Calculated properties

compound & space group & case & theory & result & lab value \\
\hline
RbCr3O8 & C2/m, monoclinic & - & r2SCAN+U & percent change of axes for 1 percent of volume (a) 0.51; percent change of axes for 1 percent of volume (b) 0.00; percent change of axes for 1 percent of volume (c) 0.45 & - \\
cubic perovskite CsCaBr3 & Pm-3m & - & r2SCAN+rVV10 & energy above hull 0.0 meV/atom; cohesive energy 3.74 eV/atom; density 3.79 g/cm³ & CsCaBr3 (Pm-3m): density 3.72 g/cm³ (Eu2+-doped) \\
Y4C3 & I-43d, cubic & CB electrons & HSE06 + spin-orbit coupling & Seebeck coefficient at 900 K (doping 1e+18 per cm³) -613 μV/K; Seebeck coefficient at 900 K (doping 1e+19 per cm³) -426 μV/K; Seebeck coefficient at 900 K (doping 1e+20 per cm³) -239 μV/K; Seebeck coefficient at 900 K (doping 1e+21 per cm³) -104 μV/K & - \\
AgAlSe2 & P42/m, tetragonal & - & r2SCAN+rVV10 and r2SCAN & strongest Raman line 204 cm-1; strongest Raman line percent of area 50; strongest Raman line efficiency 980 ×10⁻⁹ per cm per sr; total Raman efficiency 1900 ×10⁻⁹ per cm per sr; mean electronic permittivity 4.68 & - \\
Ca(N3)2·2H2O & P21/c, monoclinic & - & r2SCAN+rVV10 & rms displacement along one axis at 298 K (Ca) 0.103 Å; rms displacement along one axis at 298 K (O) 0.117 Å; rms displacement along one axis at 298 K (N) 0.125 Å; rms displacement along one axis at 298 K (H) 0.163 Å & - \\
HgInAsSe & R3m, rhombohedral & at 300 K & r2SCAN+rVV10 & lattice thermal conductivity within one 100 nm grain (a) 1.4 W/(m K); lattice thermal conductivity within one 100 nm grain (b) 1.4 W/(m K); lattice thermal conductivity within one 100 nm grain (c) 0.74 W/(m K) & - \\
CaZn(SO4)2 & C2/m, monoclinic & p-type conduction & HSE06 + spin-orbit coupling & Seebeck coefficient at 600 K (doping 1e+18 per cm³) 780 μV/K; Seebeck coefficient at 600 K (doping 1e+19 per cm³) 581 μV/K; Seebeck coefficient at 600 K (doping 1e+20 per cm³) 386 μV/K; Seebeck coefficient at 600 K (doping 1e+21 per cm³) 208 μV/K & - \\
Cs2ThBr5Cl & I4mm, tetragonal & - & r2SCAN+rVV10 & mean phonon frequency (Cs) 44 cm-1; mean phonon frequency (Th) 104 cm-1; mean phonon frequency (Br) 91 cm-1; mean phonon frequency (Cl) 134 cm-1 & - \\